Simulation summary

Compound  System  Method  Remark  Result
O-enriched TiN(001)/monoclinic HfO₂(010)/TiN(001) heterostructure (O excess of 3.7 nm⁻²)  Al on Hf's site (3.3 Å into the monoclinic HfO2(010) from the electrode's outer plane; nearest its centre are Al at 0.0 Å, O at 1.8 Å and O at 1.8 Å) in a stack  PBEsol on r²SCAN geometries  atoms' shifts narrowly missed their lab check; one small model of the interface  defect-induced O 1s XPS binding energy shift in the initial-state approximation for the one atom of the lower-valued of 2 types located 1.8 Å from the center of the defect -0.26 eV; defect-induced O 1s XPS binding energy shift in the initial-state approximation for the one atom of the higher-valued of 2 types located 1.8 Å from the center of the defect -0.18 eV; defect-induced O 1s XPS binding energy shift in the initial-state approximation for the one atom of the lower-valued of 2 types located 1.9 Å from the center of the defect -0.09 eV; defect-induced O 1s XPS binding energy shift in the initial-state approximation for the one atom of the higher-valued of 2 types located 1.9 Å from the center of the defect 0.10 eV; defect-induced initial-state O 1s CLS of a single atom at 2.0 Å from the centre of the defect 0.03 eV; defect-induced initial-state O 1s CLS of a single atom at 2.9 Å from the centre of the defect -0.40 eV
bilayer of a-Al₂O₃ on top of a-InGaZn₄O₇  O vacancy with added 2 H (charge +4; 1.6 Å into the amorphous Al2O3 from the interface; nearest its centre are O at 1.3 Å, H at 1.4 Å and O at 1.8 Å) in a stack  PBEsol on HSE06 geometries  atoms' shifts narrowly missed their lab check; one small model of the interface; includes a wider rearrangement of the stack; atoms move off their sites; the passivant doesn't stay bonded at the defect  defect-induced initial-state O 1s CLS of a single atom at 4.6 Å from the centre of the defect 0.84 eV
amorphous ZrO2 on amorphous Al2O3  O vacancy (charge +2; 0.6 Å into the amorphous ZrO2 from the interface; nearest its centre are O at 1.7 Å, Al at 2.1 Å and Zr at 2.1 Å) in a stack  PBEsol on HSE06 geometries  atoms' shifts narrowly missed their lab check; one small model of the interface; includes a wider rearrangement of the stack  defect-induced O 1s XPS binding energy shift in the initial-state approximation for the one atom of the lower-valued of 2 types located 2.6 Å from the center of the defect 0.17 eV; defect-induced O 1s XPS binding energy shift in the initial-state approximation for the one atom of the higher-valued of 2 types located 2.6 Å from the center of the defect 0.56 eV; defect-induced O 1s XPS binding energy shift in the initial-state approximation for the one atom of the lower-valued of 2 types located 2.8 Å from the center of the defect 0.26 eV; mean defect-induced chemical shift of the oxygen 1s binding energy (initial state, 2 atoms, higher-valued of 2 environments at 2.8 Å from the defect centre) 0.55 eV; defect-induced initial-state Zr 3d CLS of a single atom at 3.0 Å from the centre of the defect 0.34 eV; defect-induced initial-state Zr 3d CLS of a single atom at 3.1 Å from the centre of the defect 0.51 eV
(110)Si/SiO₂ structure  O vacancy (charge 0; 0.6 Å into the amorphous SiO2 from the interface; nearest its centre are Si at 1.2 Å, Si at 1.3 Å and O at 2.3 Å) in a stack  PBEsol on HSE06 geometries  atoms' shifts narrowly missed their lab check; one small model of the interface  defect-induced ΔEB(O 1s) (initial state, averaged over 2 atoms 3.7 Å from the defect center, lower of 2 distinct values there) -0.01 eV; defect-induced O 1s XPS binding energy shift in the initial-state approximation for the one atom of the higher-valued of 2 types located 3.7 Å from the center of the defect 0.03 eV; defect-induced initial-state O 1s CLS of a single atom at 3.8 Å from the centre of the defect 0.02 eV; defect-induced initial-state Si 2p CLS of a single atom at 4.0 Å from the centre of the defect 0.01 eV
bilayer of a-Al₂O₃ on top of a-SiO₂  O vacancy (charge -2; 4.4 Å into the amorphous Al2O3 from the interface; nearest its centre are Al at 1.5 Å, Al at 1.6 Å and Al at 1.7 Å) in a stack  PBEsol on HSE06 geometries  atoms' shifts narrowly missed their lab check; one small model of the interface; includes a wider rearrangement of the stack  defect-induced initial-state O 1s CLS of a single atom at 2.9 Å from the centre of the defect -0.25 eV; defect-induced initial-state Al 2p CLS of a single atom at 3.0 Å from the centre of the defect -0.82 eV; initial-state O 1s binding-energy shift caused by the defect (mean over 2 atoms 3.1 Å from the defect's centre, the 3rd highest in value of 3 sorts there) -0.91 eV; defect-induced O 1s XPS binding energy shift in the initial-state approximation for an atom located 3.1 Å from the center of the defect, ranked 2nd of the 3 types there in descending order of value -0.67 eV; defect-induced initial-state O 1s binding-energy shift for one atom 3.1 Å from the defect center (highest value among 3 site types at that distance) 0.26 eV; defect-induced initial-state Al 2p CLS of a single atom at 3.3 Å from the centre of the defect -1.32 eV
m-HfO₂(001) on a-SiO₂  O vacancy (charge 0; 0.2 Å into the monoclinic HfO2 from the interface; nearest its centre are Si at 1.4 Å, O at 1.9 Å and Hf at 2.2 Å) in a stack  PBEsol on HSE06 geometries  atoms' shifts narrowly missed their lab check; one small model of the interface  defect-induced initial-state O 1s CLS of a single atom at 2.8 Å from the centre of the defect -0.64 eV; defect-induced initial-state O 1s CLS of a single atom at 2.9 Å from the centre of the defect -0.01 eV; defect-induced initial-state O 1s CLS of a single atom at 3.0 Å from the centre of the defect 0.13 eV; defect-induced O 1s XPS binding energy shift in the initial-state approximation for the one atom of the lower-valued of 2 types located 3.2 Å from the center of the defect -0.08 eV; defect-induced O 1s XPS binding energy shift in the initial-state approximation for the one atom of the higher-valued of 2 types located 3.2 Å from the center of the defect 0.10 eV; defect-induced O 1s XPS binding energy shift in the initial-state approximation for the one atom of the lower-valued of 2 types located 3.4 Å from the center of the defect -0.12 eV
amorphous Al2O3 on amorphous InGa3Zn2O8  O vacancy with added 2 H (charge +4; 0.7 Å into the amorphous InGa3Zn2O8 from the interface; nearest its centre are O at 1.4 Å, Ga at 1.8 Å and O at 1.9 Å) in a stack  PBEsol on HSE06 geometries  atoms' shifts narrowly missed their lab check; one small model of the interface; includes a wider rearrangement of the stack; the passivant doesn't stay bonded at the defect  defect-induced initial-state O 1s CLS of a single atom at 1.4 Å from the centre of the defect 1.75 eV; defect-induced initial-state Ga 2p CLS of a single atom at 1.8 Å from the centre of the defect 1.18 eV; defect-induced initial-state O 1s CLS of a single atom at 1.9 Å from the centre of the defect 0.77 eV; defect-induced initial-state Ga 2p CLS of a single atom at 2.3 Å from the centre of the defect 0.89 eV; defect-induced initial-state O 1s CLS of a single atom at 2.9 Å from the centre of the defect 1.89 eV; defect-induced initial-state O 1s CLS of a single atom at 3.0 Å from the centre of the defect 1.32 eV
amorphous Al2O3 on amorphous In3GaZn2O8  interstitial H (charge +1; 1.2 Å into the amorphous Al2O3 from the interface; nearest its centre are H at 0.0 Å, O at 1.0 Å and O at 2.2 Å) in a stack  PBEsol on HSE06 geometries  atoms' shifts narrowly missed their lab check; one small model of the interface; includes a wider rearrangement of the stack  defect-induced initial-state O 1s CLS of a single atom at 3.3 Å from the centre of the defect 0.12 eV; defect-induced O 1s XPS binding energy shift in the initial-state approximation for the one atom of the lower-valued of 2 types located 3.4 Å from the center of the defect 0.07 eV; defect-induced O 1s XPS binding energy shift in the initial-state approximation for the one atom of the higher-valued of 2 types located 3.4 Å from the center of the defect 0.21 eV; defect-induced initial-state Al 2p CLS of a single atom at 3.4 Å from the centre of the defect 0.15 eV
Al₂O₃/Al₀.₂₅Ga₀.₇₅N(0001)  O vacancy (charge 0; 1.1 Å into the amorphous Al2O3 from the interface at the N face (000-1) of Al0.25Ga0.75N; nearest its centre are N at 0.2 Å, Al at 1.7 Å and Al at 1.7 Å) in a stack  PBEsol on HSE06 geometries  atoms' shifts narrowly missed their lab check; one small model of the interface; the glass has partly ordered; atoms move off their sites  defect-induced O 1s XPS binding energy shift in the initial-state approximation for the one atom of the higher-valued of 2 types located 2.9 Å from the center of the defect 0.38 eV; defect-induced O 1s XPS binding energy shift in the initial-state approximation for the one atom of the lower-valued of 2 types located 3.1 Å from the center of the defect -0.20 eV; defect-induced O 1s XPS binding energy shift in the initial-state approximation for the one atom of the higher-valued of 2 types located 3.1 Å from the center of the defect 0.12 eV; defect-induced initial-state O 1s CLS of a single atom at 3.2 Å from the centre of the defect 0.23 eV; defect-induced initial-state Ga 2p CLS of a single atom at 3.2 Å from the centre of the defect 0.43 eV; defect-induced O 1s XPS binding energy shift in the initial-state approximation for the one atom of the lower-valued of 2 types located 3.3 Å from the center of the defect -0.13 eV
bilayer of a-Al₂O₃ on top of a-InGaZnO₄  O vacancy (charge 0; 6.4 Å into the amorphous InGaZnO4 from the interface; nearest its centre are In at 1.8 Å, Zn at 1.9 Å and In at 2.0 Å) in a stack  PBEsol on HSE06 geometries  atoms' shifts narrowly missed their lab check; one small model of the interface  defect-induced initial-state O 1s CLS of a single atom at 3.7 Å from the centre of the defect 0.05 eV; defect-induced initial-state Ga 2p CLS of a single atom at 3.7 Å from the centre of the defect 0.35 eV; defect-induced initial-state O 1s CLS of a single atom at 3.8 Å from the centre of the defect 0.13 eV; defect-induced initial-state O 1s CLS of a single atom at 3.9 Å from the centre of the defect 0.13 eV
4H-SiC(11-20) surface covered with nitrided SiO₂  Si vacancy with added 4 H (charge 0; 1.9 Å into the 4H-SiC from the interface; nearest its centre are H at 1.0 Å, H at 1.0 Å and H at 1.2 Å) in a stack  PBEsol on HSE06 geometries  atoms' shifts narrowly missed their lab check; one small model of the interface  defect-induced initial-state O 1s CLS of a single atom at 3.4 Å from the centre of the defect 0.13 eV; defect-induced initial-state C 1s CLS of a single atom at 3.5 Å from the centre of the defect 0.04 eV; defect-induced initial-state O 1s CLS of a single atom at 3.9 Å from the centre of the defect 0.02 eV; defect-induced initial-state O 1s CLS of a single atom at 4.6 Å from the centre of the defect 0.12 eV
o-Hf₀.₅Zr₀.₅O₂(100)/a-Al₂O₃ heterostructure  interstitial H (charge +1; 1.5 Å into the amorphous Al2O3 from the interface; nearest its centre are H at 0.0 Å, O at 1.0 Å and O at 1.8 Å) in a stack  PBEsol on HSE06 geometries  atoms' shifts narrowly missed their lab check; one small model of the interface; the alloy is an ordered stand-in  defect-induced initial-state O 1s CLS of a single atom at 2.7 Å from the centre of the defect 0.27 eV; defect-induced initial-state Al 2p CLS of a single atom at 2.8 Å from the centre of the defect 0.32 eV; defect-induced initial-state O 1s CLS of a single atom at 2.8 Å from the centre of the defect 0.08 eV; defect-induced initial-state O 1s CLS of a single atom at 2.9 Å from the centre of the defect 0.16 eV; defect-induced initial-state Al 2p CLS of a single atom at 3.0 Å from the centre of the defect 0.34 eV; defect-induced ΔEB(O 1s) (initial state, averaged over 2 atoms 3.1 Å from the defect center) 0.25 eV
O-enriched TiN(001)/monoclinic ZrO₂(010)/TiN(001) heterostructure (O excess of 5.5 nm⁻²)  interstitial O (1.8 Å into the monoclinic ZrO2(010) from the electrode's outer plane; nearest its centre are O at 0.0 Å, Ti at 1.8 Å and Zr at 2.0 Å) in a stack  PBEsol on r²SCAN geometries  atoms' shifts narrowly missed their lab check; one small model of the interface; includes a wider rearrangement of the stack  defect-induced initial-state O 1s CLS of a single atom at 3.3 Å from the centre of the defect -0.12 eV; defect-induced initial-state O 1s CLS of a single atom at 3.4 Å from the centre of the defect 0.24 eV; defect-induced initial-state Ti 2p CLS of a single atom at 3.4 Å from the centre of the defect -0.12 eV
amorphous Al2O3 on β-Ga2O3(-201)  O vacancy (charge 0; 5.4 Å into the amorphous Al2O3 from the interface; nearest its centre are Al at 1.6 Å, Al at 1.6 Å and Al at 2.3 Å) in a stack  PBEsol on HSE06 geometries  atoms' shifts narrowly missed their lab check; one small model of the interface; the glass has partly ordered  defect-induced O 1s BE shift without final-state effects (one atom 3.2 Å from the defect center, 3rd highest signed value of the 3 site types there) -0.55 eV; defect-induced O 1s XPS binding energy shift in the initial-state approximation for an atom located 3.2 Å from the center of the defect, ranked 2nd of the 3 types there in descending order of value -0.28 eV; defect-induced initial-state O 1s binding-energy shift for one atom 3.2 Å from the defect center (highest value among 3 site types at that distance) -0.15 eV; defect-induced initial-state Al 2p CLS of a single atom at 3.4 Å from the centre of the defect -0.11 eV; defect-induced initial-state O 1s CLS of a single atom at 3.5 Å from the centre of the defect -0.54 eV
Al2O3/SiO2 on Si(001)  Si dangling bond (backed by three Si) (charge 0; spin moment 1 μB; 0.7 Å into the Si from the Si/SiO2 interface at the channel's lower face; nearest its centre are Si at 0.0 Å, Si at 2.3 Å and Si at 2.3 Å) in a stack  PBEsol on HSE06 geometries  atoms' shifts narrowly missed their lab check; one small model of the interface  defect-induced initial-state O 1s CLS of a single atom at 3.7 Å from the centre of the defect 0.02 eV; defect-induced initial-state Si 2p CLS of a single atom at 3.7 Å from the centre of the defect 0.01 eV; defect-induced initial-state Si 2p CLS of a single atom at 3.8 Å from the centre of the defect 0.01 eV; defect-induced initial-state Si 2p CLS of a single atom at 3.9 Å from the centre of the defect 0.01 eV; defect-induced ΔEB(Si 2p) (initial state, averaged over 2 atoms 4.0 Å from the defect center) -0.01 eV; defect-induced initial-state O 1s CLS of a single atom at 4.0 Å from the centre of the defect 0.01 eV
orthorhombic Hf0.5Zr0.5O2(100) on amorphous SiO2  O vacancy (charge +2; 5.7 Å into the orthorhombic Hf0.5Zr0.5O2 from the interface; nearest its centre are O at 0.3 Å, Hf at 2.0 Å and Zr at 2.2 Å) in a stack  PBEsol on HSE06 geometries  atoms' shifts narrowly missed their lab check; one small model of the interface; the alloy is an ordered stand-in; atoms move off their sites; the defect has rebonded away from its first site  defect-induced O 1s XPS binding energy shift in the initial-state approximation for the one atom of the higher-valued of 2 types located 2.8 Å from the center of the defect 0.36 eV; defect-induced ΔEB(O 1s) (initial state, averaged over 2 atoms 2.9 Å from the defect center) 0.26 eV; defect-induced initial-state O 1s CLS of a single atom at 3.0 Å from the centre of the defect 0.23 eV; defect-induced initial-state Zr 3d CLS of a single atom at 3.2 Å from the centre of the defect 0.40 eV; defect-induced initial-state O 1s CLS of a single atom at 3.2 Å from the centre of the defect 0.50 eV; defect-induced initial-state O 1s CLS of a single atom at 3.3 Å from the centre of the defect 0.37 eV
amorphous HfO₂ sandwiched between Ti₃AlC(001) electrodes  Al on Ti's site (in the electrode's outer plane; nearest its centre are Al at 0.0 Å, O at 1.9 Å and C at 2.1 Å) in a stack  PBEsol on r²SCAN geometries  atoms' shifts narrowly missed their lab check; one small model of the interface; the stack's own moments are left out  defect-induced initial-state O 1s CLS of a single atom at 1.9 Å from the centre of the defect -0.01 eV; defect-induced initial-state C 1s CLS of a single atom at 2.1 Å from the centre of the defect 0.10 eV; defect-induced initial-state Ti 2p CLS of a single atom at 2.8 Å from the centre of the defect -0.03 eV; defect-induced initial-state Al 2p CLS of a single atom at 2.8 Å from the centre of the defect 0.09 eV; defect-induced ΔEB(Ti 2p) (initial state, averaged over 3 atoms 2.9 Å from the defect center) -0.07 eV; defect-induced ΔEB(Al 2p) (initial state, averaged over 2 atoms 3.0 Å from the defect center) -0.01 eV
SiO₂/GaN (polar faces)  O vacancy (charge +2; 4.4 Å into the amorphous SiO2 from the interface at the Ga face (0001) of GaN; nearest its centre are O at 0.2 Å, Si at 1.5 Å and Si at 1.8 Å) in a stack  PBEsol on HSE06 geometries  atoms' shifts narrowly missed their lab check; one small model of the interface; includes a wider rearrangement of the stack; atoms move off their sites; the defect has rebonded away from its first site  defect-induced O 1s BE shift without final-state effects (one atom 3.7 Å from the defect center, 3rd highest signed value of the 3 site types there) -0.24 eV; defect-induced O 1s XPS binding energy shift in the initial-state approximation for an atom located 3.7 Å from the center of the defect, ranked 2nd of the 3 types there in descending order of value 0.11 eV; defect-induced initial-state O 1s binding-energy shift for one atom 3.7 Å from the defect center (highest value among 3 site types at that distance) 0.21 eV; defect-induced initial-state Si 2p CLS of a single atom at 3.7 Å from the centre of the defect 0.38 eV; defect-induced initial-state O 1s CLS of a single atom at 3.9 Å from the centre of the defect 0.37 eV
amorphous HfO₂/monolayer WS₂ stack  O dangling bond (backed by two Hf) (charge -1; 1.2 Å into the amorphous HfO2 from the interface; nearest its centre are O at 0.0 Å, Hf at 1.9 Å and Hf at 2.0 Å) in a stack  PBEsol on HSE06+D3(BJ) geometries  atoms' shifts narrowly missed their lab check; one small model of the interface  defect-induced initial-state O 1s CLS of a single atom at 0.0 Å from the centre of the defect -1.51 eV; defect-induced initial-state Hf 4f CLS of a single atom at 1.9 Å from the centre of the defect -0.36 eV; defect-induced initial-state Hf 4f CLS of a single atom at 2.0 Å from the centre of the defect -0.50 eV; defect-induced initial-state O 1s CLS of a single atom at 2.6 Å from the centre of the defect -0.42 eV; defect-induced initial-state O 1s CLS of a single atom at 2.9 Å from the centre of the defect -0.18 eV; defect-induced ΔEB(O 1s) (initial state, averaged over 2 atoms 3.1 Å from the defect center) -0.20 eV
bilayer of a-HfO₂ on top of a-InGaZnO₄  interstitial H (charge +1; 5.8 Å into the amorphous InGaZnO4 from the interface; nearest its centre are H at 0.0 Å, O at 1.0 Å and O at 1.8 Å) in a stack  PBEsol on HSE06 geometries  atoms' shifts narrowly missed their lab check; one small model of the interface; includes a wider rearrangement of the stack  defect-induced initial-state O 1s CLS of a single atom at 1.0 Å from the centre of the defect 0.92 eV; defect-induced initial-state O 1s CLS of a single atom at 1.8 Å from the centre of the defect 0.29 eV; defect-induced initial-state In 3d CLS of a single atom at 2.5 Å from the centre of the defect 0.28 eV; defect-induced initial-state Ga 2p CLS of a single atom at 2.5 Å from the centre of the defect 0.17 eV; defect-induced initial-state Zn 2p CLS of a single atom at 2.6 Å from the centre of the defect 0.17 eV; defect-induced initial-state In 3d CLS of a single atom at 2.6 Å from the centre of the defect 0.13 eV
amorphous SiO2 on amorphous InGaZnO4 (model 2)  N on O's site with added H (charge 0; 0.6 Å into the amorphous InGaZnO4 from the interface; nearest its centre are H at 0.5 Å, N at 0.5 Å and Zn at 2.1 Å) in a stack  PBEsol on HSE06 geometries  atoms' shifts narrowly missed their lab check; one small model of the interface  defect-induced O 1s XPS binding energy shift in the initial-state approximation for the one atom of the lower-valued of 2 types located 3.0 Å from the center of the defect -0.20 eV; defect-induced O 1s XPS binding energy shift in the initial-state approximation for the one atom of the higher-valued of 2 types located 3.0 Å from the center of the defect -0.03 eV; defect-induced initial-state O 1s CLS of a single atom at 3.1 Å from the centre of the defect -0.11 eV; defect-induced initial-state O 1s CLS of a single atom at 3.3 Å from the centre of the defect 0.00 eV; defect-induced initial-state Si 2p CLS of a single atom at 3.7 Å from the centre of the defect 0.00 eV; defect-induced ΔEB(O 1s) (initial state, averaged over 2 atoms 3.7 Å from the defect center, lower of 2 distinct values there) 0.00 eV
Mo(110)/a-Al₂O₃/Mo(110) MIM structure with 6.2 added oxygen atoms per nm²  interstitial H (1.1 Å outside the electrode's outer plane; nearest its centre are H at 0.0 Å, Mo at 1.9 Å and Mo at 2.0 Å) in a stack  PBEsol on r²SCAN geometries  atoms' shifts narrowly missed their lab check; one small model of the interface; the stack has a lower, rebuilt form  defect-induced O 1s XPS binding energy shift in the initial-state approximation for the one atom of the lower-valued of 2 types located 2.9 Å from the center of the defect -0.07 eV; defect-induced O 1s XPS binding energy shift in the initial-state approximation for the one atom of the higher-valued of 2 types located 2.9 Å from the center of the defect 0.00 eV; defect-induced initial-state Al 2p CLS of a single atom at 2.9 Å from the centre of the defect 0.00 eV; defect-induced initial-state Mo 3d CLS of a single atom at 3.0 Å from the centre of the defect -0.01 eV; defect-induced initial-state O 1s CLS of a single atom at 3.2 Å from the centre of the defect 0.01 eV; defect-induced initial-state Mo 3d CLS of a single atom at 3.3 Å from the centre of the defect 0.02 eV
(001)Si/Si₄O₅N₂ structure  N vacancy (charge +1; 1.0 Å into the amorphous Si4O5N2 from the interface; nearest its centre are O at 0.3 Å, Si at 1.7 Å and Si at 1.9 Å) in a stack  PBEsol on HSE06 geometries  atoms' shifts narrowly missed their lab check; one small model of the interface; atoms move off their sites  defect-induced initial-state O 1s CLS of a single atom at 0.3 Å from the centre of the defect 0.60 eV; defect-induced initial-state Si 2p CLS of a single atom at 1.7 Å from the centre of the defect 0.54 eV; defect-induced initial-state Si 2p CLS of a single atom at 1.9 Å from the centre of the defect 0.40 eV; defect-induced initial-state Si 2p CLS of a single atom at 2.5 Å from the centre of the defect 0.04 eV; defect-induced initial-state O 1s CLS of a single atom at 2.6 Å from the centre of the defect 0.42 eV; defect-induced O 1s XPS binding energy shift in the initial-state approximation for the one atom of the lower-valued of 2 types located 2.7 Å from the center of the defect 0.33 eV
bilayer of a-HfO₂ on top of a-Al₂O₃  O vacancy (charge +2; 0.5 Å into the amorphous Al2O3 from the interface; nearest its centre are O at 1.5 Å, Hf at 2.0 Å and Al at 2.0 Å) in a stack  PBEsol on HSE06 geometries  atoms' shifts narrowly missed their lab check; one small model of the interface; includes a wider rearrangement of the stack  defect-induced O 1s XPS binding energy shift in the initial-state approximation for the one atom of the lower-valued of 2 types located 2.8 Å from the center of the defect 0.06 eV; defect-induced O 1s XPS binding energy shift in the initial-state approximation for the one atom of the higher-valued of 2 types located 2.8 Å from the center of the defect 0.31 eV; defect-induced initial-state O 1s CLS of a single atom at 3.1 Å from the centre of the defect 0.44 eV; defect-induced O 1s XPS binding energy shift in the initial-state approximation for the one atom of the lower-valued of 2 types located 3.2 Å from the center of the defect 0.27 eV; defect-induced O 1s XPS binding energy shift in the initial-state approximation for the one atom of the higher-valued of 2 types located 3.2 Å from the center of the defect 0.77 eV; defect-induced initial-state O 1s CLS of a single atom at 3.4 Å from the centre of the defect 0.28 eV
amorphous HfO₂/amorphous SiO₂ stack sandwiched between TiN(001) electrodes with 1.7 additional oxygen atoms/nm²  F on O's site (2.1 Å into the amorphous SiO2 from the electrode's outer plane; nearest its centre are F at 0.0 Å, Si at 1.6 Å and Ti at 2.2 Å) in a stack  PBEsol on r²SCAN geometries  atoms' shifts narrowly missed their lab check; one small model of the interface  defect-induced ΔEB(O 1s) (initial state, averaged over 3 atoms 3.2 Å from the defect center) 0.05 eV; defect-induced initial-state N 1s CLS of a single atom at 3.2 Å from the centre of the defect 0.06 eV; defect-induced initial-state Si 2p CLS of a single atom at 3.3 Å from the centre of the defect 0.12 eV; defect-induced initial-state Si 2p CLS of a single atom at 3.4 Å from the centre of the defect 0.20 eV; defect-induced initial-state Ti 2p CLS of a single atom at 3.5 Å from the centre of the defect 0.02 eV; defect-induced initial-state Si 2p CLS of a single atom at 3.6 Å from the centre of the defect 0.23 eV
bilayer of a-HfO₂ on top of a-InGaZn₄O₇  O vacancy with added 2 H (charge +2; 0.1 Å into the amorphous InGaZn4O7 from the interface; nearest its centre are H at 0.8 Å, H at 1.4 Å and O at 2.0 Å) in a stack  PBEsol on HSE06 geometries  atoms' shifts narrowly missed their lab check; one small model of the interface; includes a wider rearrangement of the stack  defect-induced initial-state O 1s CLS of a single atom at 3.5 Å from the centre of the defect 0.19 eV; defect-induced initial-state O 1s CLS of a single atom at 3.6 Å from the centre of the defect 0.14 eV; defect-induced initial-state Hf 4f CLS of a single atom at 3.6 Å from the centre of the defect 0.35 eV; defect-induced initial-state Zn 2p CLS of a single atom at 3.6 Å from the centre of the defect -0.09 eV; defect-induced initial-state O 1s CLS of a single atom at 4.1 Å from the centre of the defect 0.22 eV; defect-induced initial-state Hf 4f CLS of a single atom at 4.5 Å from the centre of the defect 0.09 eV
Al2O3 on cation-terminated In0.5Ga0.5As(001)  O vacancy (charge +2; 3.3 Å into the amorphous Al2O3 from the interface; nearest its centre are Al at 2.2 Å, O at 2.5 Å and Al at 2.5 Å) in a stack  PBEsol on HSE06 geometries  atoms' shifts narrowly missed their lab check; one small model of the interface; the alloy is an ordered stand-in  defect-induced O 1s XPS binding energy shift in the initial-state approximation for the one atom of the higher-valued of 2 types located 2.7 Å from the center of the defect 1.44 eV; defect-induced initial-state O 1s CLS of a single atom at 2.8 Å from the centre of the defect 0.32 eV; defect-induced initial-state Al 2p CLS of a single atom at 2.8 Å from the centre of the defect 0.34 eV; defect-induced O 1s BE shift without final-state effects (one atom 2.9 Å from the defect center, 3rd highest signed value of the 3 site types there) 0.49 eV; defect-induced O 1s XPS binding energy shift in the initial-state approximation for an atom located 2.9 Å from the center of the defect, ranked 2nd of the 3 types there in descending order of value 0.59 eV; defect-induced initial-state O 1s binding-energy shift for one atom 2.9 Å from the defect center (highest value among 3 site types at that distance) 0.65 eV